r2SCAN run on SrAl₂O₇B₂ (P2₁/m) finished: net magnetization = 0.00 μB/atom
r²SCAN+rVV10 run on AlInP₂(102) surface (I4̄2d) finished: specific surface energy = 1.00 J/m^2
HSE06 run on Sr₂PtO₂H₂S₂ (P2₁/c) finished: computed bandgap = 2.54 eV
r2SCAN run on Dion–Jacobson Ta₃Ba₂CsO₁₀ finished: net magnetization = 0.00 μB/atom
r2SCAN run on PtNi₂S(001) surface (I4/mmm), slab: large finished: E_ads(F) from r2SCAN = 1.14 eV
r2SCAN run on Zn₄Co₁₀MgSi₅ (I4/m) finished: net magnetization = 0.00 μB/atom
r2SCAN run on Gd3AlS6 (Cmc21) finished: theoretical density = 4.90 g/cm3, E_hull (compound itself excluded from the hull) = -15 meV/atom, cohesive energy = 5.44 eV atom⁻¹
r²SCAN+rVV10 run on Nb₅S₈ (C2/m) finished: E_form = -1.23 eV atom⁻¹
r2SCAN run on Hf12TlPbGe4C6 (Amm2), no spin finished: E_form = -0.81 eV atom⁻¹
r2SCAN run on Os₃RhTe₈ (R3̄) finished: average volume per atom = 22.4 Å^3/atom
r2SCAN run on Mg2Cd15Si6B2O32 (P-1) finished: bulk modulus B_0 = 121 GPa
r2SCAN run on BeSiP₂ (Pna2₁) finished: theoretical density = 2.46 g/cm3, E_hull (compound itself excluded from the hull) = 13 meV/atom, cohesive energy = 4.25 eV atom⁻¹
r2SCAN run on Al₃VZr₂ (R3̄m) finished: maximum magnetic moment on an individual atom = 2.08 Bohr magnetons, magnetization = 0.00 T, modulus of the electron spin polarization P(E_F) = 0.00 %, energy gain of the FM state over the most stable alternative spin configuration = -347 meV per magnetic atom
r²SCAN+U+rVV10 run on Cu₅O₅N(021̄) surface (P1̄) (remark: perhaps lowered by a distortion) finished: specific surface energy = 1.53 J/m^2
r2SCAN run on Ru₂Ca₂BaO₇(001) surface (Cmc2₁) finished: specific surface energy = 1.12 J/m^2
r²SCAN+rVV10 run on TaBa₂Cs₃O₆ (C2/m) finished: average volume per atom = 20.0 Å^3/atom